Lu2Pd6Sc3Y (space group Immm)
functional: PET-MAD-S 1.6 (machine-learned potential)
Voigt–Reuss–Hill shear modulus: 27.95 GPa
VRH Young's modulus: 76.06 GPa
Poisson's ratio (Voigt–Reuss–Hill average): 0.361
longitudinal acoustic velocity (polycrystalline average): 3.829 km s⁻¹
S-wave velocity of the polycrystalline material: 1.788 km s⁻¹
θD^el: 223.9 K

Al3Ca3Ge2Zn (space group P-62m)
functional: MACE-MPA-0 (machine-learned potential)
Voigt–Reuss–Hill shear modulus: 32.18 GPa
VRH Young's modulus: 80.06 GPa
c11: 85.15 GPa
c12: 35.38 GPa
c13: 31.51 GPa
c33: 102.7 GPa

AlInSrTe4 (space group P4/nbm)
functional: PET-OMat-S (machine-learned potential)
Voigt–Reuss–Hill shear modulus: 11.61 GPa
VRH Young's modulus: 29.38 GPa
c11: 31.29 GPa
c12: 16.21 GPa
c13: 10.95 GPa
c33: 51.30 GPa

CoHf2Zr (space group Cmc2_1)
functional: SevenNet-l3i5 (machine-learned potential)
Voigt–Reuss–Hill shear modulus: 24.10 GPa
VRH Young's modulus: 67.54 GPa
largest normal-mode wavenumber at the simulation cell's Brillouin-zone center: 175.6 cm-1
mixing energy relative to Zr3Co and Hf3Co in the Cmcm structure: 2.294 meV per atom
Poisson's ratio (Voigt–Reuss–Hill average): 0.401
longitudinal acoustic velocity (polycrystalline average): 3.674 km s⁻¹

Cu2MgPdSc4 (space group R-3m)
functional: PET-OMAD-S (machine-learned potential)
Voigt–Reuss–Hill shear modulus: 31.53 GPa
VRH Young's modulus: 83.86 GPa
c11: 135.0 GPa
c12: 63.27 GPa
c13: 48.73 GPa
c33: 147.6 GPa

AlMg2NaS4 (space group I-42m)
functional: vdW-DF2
Voigt–Reuss–Hill shear modulus: 19.09 GPa
VRH Young's modulus: 50.65 GPa
c11: 72.99 GPa
c12: 38.29 GPa
c13: 42.61 GPa
c33: 52.01 GPa

HgCd2SSe2 (space group P1)
functional: DFT-HSE06
Voigt–Reuss–Hill shear modulus: 17.15 GPa
VRH Young's modulus: 46.45 GPa
Poisson's ratio (Voigt–Reuss–Hill average): 0.354
longitudinal acoustic velocity (polycrystalline average): 3.531 km s⁻¹
S-wave velocity of the polycrystalline material: 1.677 km s⁻¹
θD^el: 185.1 K

Zn4HfSn3O12 (space group P-1)
functional: MACE-MPA-0 (machine-learned potential)
Voigt–Reuss–Hill shear modulus: 80.75 GPa
VRH Young's modulus: 210.0 GPa
largest normal-mode wavenumber at the simulation cell's Brillouin-zone center: 703.2 cm-1
Poisson's ratio (Voigt–Reuss–Hill average): 0.300
longitudinal acoustic velocity (polycrystalline average): 6.295 km s⁻¹
S-wave velocity of the polycrystalline material: 3.362 km s⁻¹

AlIn3Ir4Rh4Zn4 (space group P-43m)
functional: DFT-PBEsol
Voigt–Reuss–Hill shear modulus: 85.77 GPa
VRH Young's modulus: 226.2 GPa
c11: 288.4 GPa
c12: 167.3 GPa
c44: 108.3 GPa
largest normal-mode wavenumber at the simulation cell's Brillouin-zone center: 270.3 cm-1

CdCsNaO2 (space group C2/c)
functional: SevenNet-0 (machine-learned potential)
Voigt–Reuss–Hill shear modulus: 12.57 GPa
VRH Young's modulus: 34.20 GPa
largest normal-mode wavenumber at the simulation cell's Brillouin-zone center: 420.5 cm-1
Poisson's ratio (Voigt–Reuss–Hill average): 0.360
longitudinal acoustic velocity (polycrystalline average): 3.377 km s⁻¹
S-wave velocity of the polycrystalline material: 1.579 km s⁻¹

AsNb4P3Rh4 (space group Pm)
functional: PET-MAD-S 1.6 (machine-learned potential)
Voigt–Reuss–Hill shear modulus: 65.03 GPa
VRH Young's modulus: 176.5 GPa
largest normal-mode wavenumber at the simulation cell's Brillouin-zone center: 386.9 cm-1
mixing energy relative to NbRhP and NbRhAs in the Pnma structure: -2.288 meV per atom
Poisson's ratio (Voigt–Reuss–Hill average): 0.357
longitudinal acoustic velocity (polycrystalline average): 5.696 km s⁻¹

Fe13GaIn2 (space group Amm2)
functional: PET-OMat-S (machine-learned potential)
Voigt–Reuss–Hill shear modulus: 49.16 GPa
VRH Young's modulus: 130.4 GPa
largest normal-mode wavenumber at the simulation cell's Brillouin-zone center: 306.2 cm-1
mixing energy relative to Fe13Ga3 and Fe13In3 in the Amm2 structure: 14.08 meV per atom
Poisson's ratio (Voigt–Reuss–Hill average): 0.326
longitudinal acoustic velocity (polycrystalline average): 4.815 km s⁻¹

H4IN (space group P4/nmm)
functional: HSE06+D3
Voigt–Reuss–Hill shear modulus: 7.13 GPa
VRH Young's modulus: 17.77 GPa
c11: 22.74 GPa
c12: 12.38 GPa
c13: 4.36 GPa
c33: 19.49 GPa

Cl3Tl (space group C2/m)
functional: HSE06+D3
Voigt–Reuss–Hill shear modulus: 4.96 GPa
VRH Young's modulus: 13.08 GPa
Poisson's ratio (Voigt–Reuss–Hill average): 0.320

AlInSe2 (space group P-1)
functional: DFT-r2SCAN
Voigt–Reuss–Hill shear modulus: 9.99 GPa
VRH Young's modulus: 25.15 GPa
Poisson's ratio (Voigt–Reuss–Hill average): 0.258
longitudinal acoustic velocity (polycrystalline average): 2.630 km s⁻¹
S-wave velocity of the polycrystalline material: 1.502 km s⁻¹
θD^el: 163.5 K

Al3As2BiGaP (space group Cm)
functional: DFT-PBEsol
Voigt–Reuss–Hill shear modulus: 35.14 GPa
VRH Young's modulus: 89.33 GPa
largest normal-mode wavenumber at the simulation cell's Brillouin-zone center: 378.0 cm-1
mixing energy relative to GaAl3P3Bi and GaAl3As3Bi in the R3m structure: 2.363 meV per atom
Poisson's ratio (Voigt–Reuss–Hill average): 0.271
longitudinal acoustic velocity (polycrystalline average): 4.907 km s⁻¹

YClBr2 (space group C2/m)
functional: PET-OMat-S+D3(BJ) (machine-learned potential)
Voigt–Reuss–Hill shear modulus: 5.45 GPa
VRH Young's modulus: 13.97 GPa
Poisson's ratio (Voigt–Reuss–Hill average): 0.282

Al6Ge2Rh6Si (space group R-3)
functional: PET-MAD-S 1.6 (machine-learned potential)
Voigt–Reuss–Hill shear modulus: 71.99 GPa
VRH Young's modulus: 188.4 GPa
largest normal-mode wavenumber at the simulation cell's Brillouin-zone center: 365.8 cm-1
mixing energy relative to Rh2Al2Si and Rh2Al2Ge in the P-3m1 structure: 1.270 meV per atom
Poisson's ratio (Voigt–Reuss–Hill average): 0.308
longitudinal acoustic velocity (polycrystalline average): 6.097 km s⁻¹

BaBi2O4 (space group R-3m)
functional: SevenNet-0+D3(BJ) (machine-learned potential)
Voigt–Reuss–Hill shear modulus: 5.70 GPa
VRH Young's modulus: 16.43 GPa
c11: 94.82 GPa
c12: 79.90 GPa
c13: 17.66 GPa
c33: 52.63 GPa

Fe4NiAl5 (space group P4/mmm)
functional: MACE-MPA-0 (machine-learned potential)
Voigt–Reuss–Hill shear modulus: 93.54 GPa
VRH Young's modulus: 233.1 GPa
c11: 222.2 GPa
c12: 124.8 GPa
c13: 114.9 GPa
c33: 224.0 GPa

Cd4MgS8Zn3 (space group Cm)
functional: DFT-PBEsol
Voigt–Reuss–Hill shear modulus: 21.70 GPa
VRH Young's modulus: 58.62 GPa
Poisson's ratio (Voigt–Reuss–Hill average): 0.351

Fe2SiTi (space group Fm-3m)
functional: vdW-DF2
Voigt–Reuss–Hill shear modulus: 125.8 GPa
VRH Young's modulus: 311.9 GPa
c11: 379.6 GPa
c12: 109.8 GPa
c44: 120.1 GPa
Poisson's ratio (Voigt–Reuss–Hill average): 0.240

CdPbSe2Sn2Te2 (space group Pmmm)
functional: DFT-PBEsol
Voigt–Reuss–Hill shear modulus: 25.23 GPa
VRH Young's modulus: 65.26 GPa
Poisson's ratio (Voigt–Reuss–Hill average): 0.293
longitudinal acoustic velocity (polycrystalline average): 3.472 km s⁻¹
S-wave velocity of the polycrystalline material: 1.878 km s⁻¹
θD^el: 205.1 K

CoGeSi (space group F-43m)
functional: PET-OMat-S (machine-learned potential)
Voigt–Reuss–Hill shear modulus: 54.01 GPa
VRH Young's modulus: 144.4 GPa
mixing energy relative to CoSi2 and CoGe2 in the Fm-3m structure: 35.64 meV per atom
Poisson's ratio (Voigt–Reuss–Hill average): 0.336
longitudinal acoustic velocity (polycrystalline average): 5.885 km s⁻¹
S-wave velocity of the polycrystalline material: 2.922 km s⁻¹